According to MACE-MPA-0 (machine-learned potential), the (001) facet of pyrite-type palladium pernitride (t_film = 7.3 Å) (remark: doubtful: the cells may differ in a second way, such as a distortion that only some of them made, so their differences needn't come from the stated change) has a surface energy of -0.5 J/m².
At the DFT-r2SCAN level, Ga at the Zn position in ordered BaMg0.75Zn0.25 [P4/mmm] (site fraction 1/4) shows a density of states within about 0.4 eV of the Fermi level of 0.882 states/eV per atom.
According to r2SCAN+D3(BJ), Mo4ReS9Te [Cm] has a net magnetic moment of 0.0 μB per atom.
According to DFT-PBEsol, ordered Zr0.6Ti0.4N [I4/mmm] has a density of states within about 0.4 eV of the Fermi level of 0.400 states/eV per atom.
According to DFT-HSE06, Sr2Pd3ZnAl4 [P-4m2] has a volume of 20 Å³ per atom.
At the DFT-PBEsol level, In5Hf6Sb [Cmmm] (remark: without LO-TO splitting) shows a highest zone-center phonon frequency of 175 cm⁻¹.
At the DFT-PBEsol level, Sr substituting for Ba in BaPbSn2O6 [Pmm2] (1 in 4) shows a substitution energy of 0.0 eV.
According to DFT-PBEsol, As at the O position in CdRb2Se2O6 [R-3m] (site fraction 1/24) has a net spin moment of the cell of 1 μB and a largest spin moment on one atom of 0.383 μB.
At the DFT-HSE06 level, Pt at the Cu position in CsCl-type CuPd (site fraction 1/16) (remark: doubtful) shows a density of states within about 0.4 eV of the Fermi level of 0.502 states/eV per atom.
According to DFT-HSE06, Br substituting for Cl in a sheet of Li2HfCl6 (1 in 24) has a substitution energy of 0.5 eV.
At the DFT-r2SCAN level, Ni5PdFe6 [Cmmm] shows a density of states within about 0.4 eV of the Fermi level of 0.624 states/eV per atom, a spin polarisation near the Fermi level of -54.75 % and a largest spin moment on one atom of 3.043 μB.
According to DFT (LDA), CuSr [C2/m] has a density of states within about 0.4 eV of the Fermi level of 0.601 states/eV per atom.